Crystal & Method & Remark & Result \\
\hline
single Sr atom on freestanding 1H-MoS$_{2}$ monolayer with an S divacancy formed by removing the top and bottom S atoms of one column & rev-vdW-DF2 on r2SCAN+rVV10 geometries & not checked against measurements & cross-layer diffusion barrier starting at the landing site 6.93 eV \\
Mg/1H-MoSe$_{2}$ monolayer with one upper-face Se monovacancy (one Mg atom, no substrate) & rev-vdW-DF2 on r2SCAN+rVV10 geometries & not checked against measurements; assumes that the spin changes freely & permeation barrier through the sheet from the upper side, relative to the adsorption site where the atom lands 4.22 eV; penetration barrier from below, relative to the landing site 3.11 eV \\
single Re atom on freestanding 1H-WS$_{2}$ monolayer with an S divacancy formed by removing the top and bottom S atoms of one column & r2SCAN+rVV10 & not checked against measurements; assumes that the spin changes freely; leaving the opening costs more & cross-layer diffusion barrier starting at the landing site 2.93 eV \\
Hf/1H-MoSe$_{2}$ monolayer with one upper-face Se monovacancy (one Hf atom, no substrate) & HSE06+rVV10 on r2SCAN+rVV10 geometries & not checked against measurements; from below, a trap on the path costs more to leave; the highest hop lies on one face, not in the crossing; assumes that the spin changes freely; leaving the opening costs more & permeation barrier through the sheet from the upper side, relative to the adsorption site where the atom lands 4.26 eV; penetration barrier from below, relative to the landing site 0.05 eV \\
Cs/1H-WS$_{2}$ monolayer with one upper-face S monovacancy (one Cs atom, no substrate) & HSE06+rVV10 on r2SCAN+rVV10 geometries & not checked against measurements & permeation barrier through the sheet from the upper side, relative to the adsorption site where the atom lands 12.93 eV; penetration barrier from below, relative to the landing site 12.50 eV \\
lone hafnium atom on a free-standing one-layer 1T-ZrS$_{2}$ membrane with two S vacancies, one in each face and as near each other as possible & HSE06+rVV10 on r2SCAN+rVV10 geometries & not checked against measurements; the empty opening is metastable; assumes that the spin changes freely & cross-layer diffusion barrier starting at the landing site 1.59 eV \\
single Fe atom on freestanding 1H-phase WS$_{2}$ monolayer with both S atoms removed from each of two neighbouring columns & RPBE on r2SCAN+rVV10 geometries & not checked against measurements; assumes that the spin changes freely & cross-layer diffusion barrier starting at the landing site 2.21 eV \\
lone Sb adatom on a suspended 1T-PtSe$_{2}$ sheet, one layer thick, with a single Pt vacancy & HSE06+rVV10 on r2SCAN+rVV10 geometries & not checked against measurements; a trap on the path costs more to leave; from below, a trap on the path costs more to leave; the highest hop lies on one face, not in the crossing & permeation barrier through the sheet from the upper side, relative to the adsorption site where the atom lands 0.73 eV; penetration barrier from below, relative to the landing site 3.01 eV \\
single Fe atom on freestanding 1H-TaS$_{2}$ monolayer with an S divacancy formed by removing the top and bottom S atoms of one column & r2SCAN+rVV10 on rev-vdW-DF2 geometries & not checked against measurements; assumes that the spin changes freely; noisy, as this method makes the sheet falsely magnetic & cross-layer diffusion barrier starting at the landing site 1.60 eV \\
isolated Zr atom on unsupported graphene with a tetravacancy centred on one C site, its three neighbours also missing & HSE06+rVV10 on r2SCAN+rVV10 geometries & not checked against measurements; leaving the opening costs more & cross-layer diffusion barrier starting at the landing site 0.30 eV \\
individual Rh atom on a free-standing 1H-MoTe$_{2}$ monolayer in which O occupies one Te site of the upper Te plane & r2SCAN+rVV10 & not checked against measurements; a trap on the path costs more to leave; from below, a trap on the path costs more to leave & permeation barrier through the sheet from the upper side, relative to the adsorption site where the atom lands 0.52 eV; penetration barrier from below, relative to the landing site 0.60 eV \\
one Co atom on substrate-free graphene with a complex of one C vacancy and 3 N substitutionals on its rim sites & HSE06+rVV10 on r2SCAN+rVV10 geometries & not checked against measurements; leaving the opening costs more & cross-layer diffusion barrier starting at the landing site 1.72 eV \\
Al/1H-NbS$_{2}$ monolayer with one upper-face S monovacancy (one Al atom, no substrate) & rev-vdW-DF2 & not checked against measurements & permeation barrier through the sheet from the upper side, relative to the adsorption site where the atom lands 2.35 eV; penetration barrier from below, relative to the landing site 2.19 eV \\
single K adatom on a free-standing pristine 1H-TaS$_{2}$ monolayer & RPBE on rev-vdW-DF2 geometries & not checked against measurements & cross-layer diffusion barrier starting at the landing site 8.18 eV \\
one Cu atom on free-standing graphene with a single C vacancy, at 4% biaxial tension & HSE06+rVV10 on r2SCAN+rVV10 geometries & not checked against measurements; leaving the opening costs more & cross-layer diffusion barrier starting at the landing site 0.55 eV \\
single Cs adatom on a free-standing pristine 1T-HfS$_{2}$ monolayer & r2SCAN+rVV10 & not checked against measurements; may not be converged & cross-layer diffusion barrier starting at the landing site 8.71 eV \\